Calculated properties

When the loss of one H atom from adsorbed CH2CHCHC to the Ru(10-11) surface, leaving CHCHCHC* and H* is calculated with RPBE//rev-vdW-DF2, the forward activation barrier from the adsorbed reactant is 0.39 eV.
When the loss of one F atom from adsorbed MoF3 to the Mo(321) surface, leaving MoF2* and F* is calculated with r2SCAN+rVV10//rev-vdW-DF2 (remark: the same calculation in rev-vdW-DF2 missed its lab check), the forward activation barrier from the adsorbed reactant is 0.13 eV.